Calculated properties

compound; system; method; remark; result
Mo((CH3)3CN)2Cl2 adsorbed on Mo(110) precovered with 6.8 Cl per nm²; surface cell area 1.75 nm²; rev-vdW-DF2; "this method missed its lab check on clean surfaces; a ligand has nearly left the adsorbed molecule"; surface binding energy of the adsorbate, E_b (negative if bound) -1.98 eV
BH₃ adsorbed on Rh(211) precovered with 1.7 hfac per nm²; 1.78 nm² cell, hfac: hexafluoroacetylacetonate; rev-vdW-DF2; "this method missed its lab check on clean surfaces; the layer has a lower arrangement that the search missed; the search may have missed a lower arrangement of the layer"; surface binding energy of the adsorbate, E_b (negative if bound) -2.69 eV
Al(C₂H₅)₃ on NiAl(110) (Al/Ni termination) precovered by 1-dimethylamino-2-propoxide at 2.4 per nm²; 1.64 nm² cell, dmap: 1-dimethylamino-2-propoxide; rev-vdW-DF2; "this method missed its lab check on clean surfaces; it may split as it lands; the layer has a lower arrangement that the search missed"; surface binding energy of the adsorbate, E_b (negative if bound) -0.55 eV
SiCl₄* on Si-terminated NbSi₂(101̄2) precovered by CH₃* at 6.5 nm⁻²; surface cell area 1.53 nm²; optB88-vdW//rev-vdW-DF2; "the same calculation in rev-vdW-DF2 missed its lab check on clean surfaces; the surface itself rearranges; may include a further rebuilding of the surface"; "surface binding energy of the adsorbate, E_b (negative if bound) -0.51 eV; adsorption energy relative to that on the clean surface (positive = destabilized) 0.01 eV"
SiH₂Cl₂_ad on the Si termination of tetragonal WSi₂(112) already bearing W adatoms at an areal density of 18.5 nm⁻²; surface cell area 1.24 nm²; r²SCAN+rVV10//rev-vdW-DF2; "the same calculation in rev-vdW-DF2 missed its lab check on clean surfaces; the surface itself rearranges; an adsorbed state may be short-lived; it may split as it lands; the layer is metastable"; surface binding energy of the adsorbate, E_b (negative if bound) -4.27 eV
acetic acid adsorbed on α-cristobalite SiO2(101) with 4.9 OCH3 per nm²; non-dissociative adsorption, θ = 0.61 nm⁻²; HSE06-D3//r²SCAN+rVV10; "not checked against measurements; distant slab atoms move, so it may depend on the cell's size"; adsorption energy, negative when adsorption is favourable -0.53 eV
clean Ag(111) surface with adsorbed methanol; non-dissociative adsorption, θ = 0.87 nm⁻²; r²SCAN+rVV10; this method missed its lab check; adsorption energy, negative when adsorption is favourable -0.46 eV
PH₃ adsorbed on the clean β-Si₃N₄(101̄0) surface; non-dissociative adsorption, θ = 0.76 nm⁻²; HSE06-D3//r²SCAN+rVV10; not checked against measurements; adsorption energy, negative when adsorption is favourable -1.44 eV
EtSH adsorbed on GaN(10-10), with one NH2 on each top Ga and one H on each top N; non-dissociative adsorption, θ = 1.01 nm⁻²; RPBE-D3//r²SCAN+rVV10; not checked against measurements; adsorption energy, negative when adsorption is favourable -0.51 eV
Ru(dmbd)(CO)3 adsorbed on Al-terminated RuAl(100) precovered with 22.3 Ru per nm²; 1.61 nm² cell, dmbd: 2,3-dimethylbutadiene; rev-vdW-DF2; "this method missed its lab check on clean surfaces; an adsorbed state may be short-lived; it may split as it lands; the search may have missed a lower arrangement of the layer"; surface binding energy of the adsorbate, E_b (negative if bound) -5.43 eV
adsorbed WCl₅ on an isolated S-deficient MoS₂ monolayer, one out of every 16 upper-face S atoms being absent; non-dissociative adsorption, θ = 0.72 nm⁻²; rev-vdW-DF2//r²SCAN+rVV10; "not checked against measurements; at best metastable, as a reacted form is lower in r2SCAN+rVV10"; adsorption energy, negative when adsorption is favourable -0.55 eV
adsorbed O₃ on Ru(0001) with preadsorbed Cl at 5.9 atoms/nm²; surface cell area 1.02 nm²; r²SCAN+rVV10//rev-vdW-DF2; "the same calculation in rev-vdW-DF2 missed its lab check on clean surfaces; an adsorbed state may be short-lived; it may split as it lands"; surface binding energy of the adsorbate, E_b (negative if bound) -3.09 eV
InMe3 adsorbed on bare Au(111); coverage 0.86 per nm², intact; rev-vdW-DF2; "the same calculation in r2SCAN+rVV10 missed its lab check; the real surface's reconstruction is left out; at best metastable, as a reacted form is lower in r2SCAN+rVV10"; adsorption energy, negative when adsorption is favourable -0.79 eV
SiI₃CH₃* on TiSi₂(131) (C54 phase, Si/Ti termination, cell with a < b < c); -; RPBE//rev-vdW-DF2; "the same calculation in rev-vdW-DF2 missed its lab check; an adsorbate has partly split; some starts fell apart, so it may be short-lived"; "surface binding energy of the adsorbate, E_b (negative if bound) -0.90 eV; reaction energy of formation from gaseous CH₄, SiH₄, HI and H₂ -2.49 eV"
SiI₂ adsorbed on Si-terminated Mo₃Si(110) precovered with 5.9 O per nm²; surface cell area 1.35 nm²; r²SCAN+rVV10//rev-vdW-DF2; "the same calculation in rev-vdW-DF2 missed its lab check on clean surfaces; the layer rearranges into a higher form than its reference, and a lower one may exist; an adsorbed state may be short-lived"; "surface binding energy of the adsorbate, E_b (negative if bound) -2.61 eV; adsorption energy relative to that on the clean surface (positive = destabilized) 0.46 eV"
ZrCl₄ on the W-ended clean WC(0001) slab; non-dissociative adsorption, θ = 1.14 nm⁻²; r²SCAN+rVV10; "this method missed its lab check; partly dissociated, with a bond stretched by over 18%; at best metastable, as a reacted form is lower in r2SCAN+rVV10"; adsorption energy, negative when adsorption is favourable -2.77 eV
CF₂ adsorbate on a bare diamond(100) slab, symmetric (2×1) dimer reconstruction; non-dissociative adsorption, θ = 0.99 nm⁻²; ωB97M-V//r²SCAN+rVV10; the same calculation in r2SCAN+rVV10 missed its lab check; adsorption energy, negative when adsorption is favourable -3.55 eV
CO on 1 ML H-capped Ge(111) (one H atop each top Ge); non-dissociative adsorption, θ = 0.80 nm⁻²; RPBE-D3//r²SCAN+rVV10; not checked against measurements; adsorption energy, negative when adsorption is favourable -0.09 eV
TaCl5 adsorbed on fluorinated bixbyite Y2O3(111), with 3.1 bridging F per nm²; coverage 0.52 per nm², intact; HSE06-D3//r²SCAN+rVV10; not checked against measurements; adsorption energy, negative when adsorption is favourable -3.51 eV
(CH₃)₃CNH₂ adsorbed on Ir(111) precovered with 1.9 hfac per nm²; 1.61 nm² cell, hfac: hexafluoroacetylacetonate; rev-vdW-DF2; this method missed its lab check on clean surfaces; surface binding energy of the adsorbate, E_b (negative if bound) -1.95 eV
Ru(EtCp)2 adsorbed on amorphous Al2O3 with 7.2 F per nm²; non-dissociative adsorption, θ = 0.45 nm⁻²; r²SCAN+rVV10; "not checked against measurements; one small patch, and a learned potential made the glass; the surface is metastable, as it has a lower form"; adsorption energy, negative when adsorption is favourable -1.27 eV
Al(CH3CH(CH2)CH3)F2 adsorbed on Al-terminated Ni2Al3(10-11); -; RPBE//rev-vdW-DF2; the same calculation in rev-vdW-DF2 missed its lab check; "surface binding energy of the adsorbate, E_b (negative if bound) -1.66 eV; formation energy taking Al(s), CH₄(g), HF(g) and H₂(g) as the reference states -1.06 eV"
atomic N adsorbed on fluorinated monoclinic ZrO2(001), with 7.5 bridging F per nm²; 0.93 adsorbates per nm²; HSE06-D3//r²SCAN+rVV10; "not checked against measurements; a bond of the surface opens"; "adsorption energy, negative when adsorption is favourable -1.70 eV; adsorption energy with respect to 1/2 N₂(g) 3.20 eV"
NO on Si₀.₅Ge₀.₅(100)-(2×1):Cl, one Cl on every dimer atom; non-dissociative adsorption, θ = 0.82 nm⁻²; rev-vdW-DF2//r²SCAN+rVV10; "not checked against measurements; the gap nearly closes, so it's sensitive to the cell and method; one random arrangement of the alloy; at best metastable, as a reacted form is lower in r2SCAN+rVV10"; adsorption energy, negative when adsorption is favourable -0.13 eV
AsH₃ on clean Ni(111); non-dissociative adsorption, θ = 1.20 nm⁻²; rev-vdW-DF2; "the same calculation in r2SCAN+rVV10 missed its lab check; at best metastable, as a reacted form is lower in r2SCAN+rVV10"; adsorption energy, negative when adsorption is favourable -1.02 eV
cyclo[C(CH₂)CHCHCHCH] adsorbate on Si-terminated ZrSi₂(021), Miller indices for c < a < b; -; rev-vdW-DF2; this method missed its lab check; "surface binding energy of the adsorbate, E_b (negative if bound) -2.32 eV; ΔE_form (ref. CH₄(g) and H₂(g)) 5.52 eV"
C2H6 adsorbed on Sc/Si-terminated ScSi(010) (axes c < a < b); -; r²SCAN+rVV10//rev-vdW-DF2; the same calculation in rev-vdW-DF2 missed its lab check; "surface binding energy of the adsorbate, E_b (negative if bound) -0.40 eV; ΔE_form (ref. CH₄(g) and H₂(g)) 0.41 eV"
RhCl(CO)2 adsorbed on Al/Rh-terminated RhAl(110) precovered with 5.9 CH3 per nm²; 1.01 nm² cell; rev-vdW-DF2; "this method missed its lab check on clean surfaces; it may split as it lands"; surface binding energy of the adsorbate, E_b (negative if bound) -2.62 eV
Cu(hfac)(vtms) adsorbed on Al/Cu-terminated η2-CuAl(001) (axes b < c < a); hfac: hexafluoroacetylacetonate, vtms: vinyltrimethylsilane, SiC5H12; r²SCAN+rVV10//rev-vdW-DF2; the same calculation in rev-vdW-DF2 missed its lab check; "surface binding energy of the adsorbate, E_b (negative if bound) -3.98 eV; formation energy w.r.t. solid Cu and CH₄, SiH₄, H₂O, HF and H₂ gases 10.05 eV"
AlH2(N(CH3)2) adsorbed on Al/Cu-terminated θ-CuAl2(101); -; optB88-vdW//rev-vdW-DF2; the same calculation in rev-vdW-DF2 missed its lab check; "surface binding energy of the adsorbate, E_b (negative if bound) -2.01 eV; formation energy taking Al(s), CH₄(g), NH₃(g) and H₂(g) as the reference states 0.15 eV"
TaCl₅* on Si-terminated TaSi₂(101̄2) precovered by CH₃* at 6.5 nm⁻²; surface cell area 1.53 nm²; r²SCAN+rVV10//rev-vdW-DF2; "the same calculation in rev-vdW-DF2 missed its lab check on clean surfaces; the surface itself rearranges"; surface binding energy of the adsorbate, E_b (negative if bound) -0.75 eV
Co(acac)3 adsorbed on Si-terminated CoSi2(111) precovered with 5.4 Cl per nm²; 1.49 nm² cell, acac: acetylacetonate; r²SCAN+rVV10//rev-vdW-DF2; the same calculation in rev-vdW-DF2 missed its lab check on clean surfaces; "surface binding energy of the adsorbate, E_b (negative if bound) -1.08 eV; adsorption energy relative to that on the clean surface (positive = destabilized) 0.20 eV"